Calculations on the (100) surface of La2SbTe3 (P4/nmm) (8.8 Å film) with MACE-MPA-0 (machine-learned potential) yield a surface energy of 0.56 J/m2. With r2SCAN+rVV10, we obtain for the (0001) surface of Ni2AgIn2 (P-3m1) (10.4 Å film) (remark: doubtful: it includes the strain energy of another functional's geometry) a surface energy of 1.36 J/m2.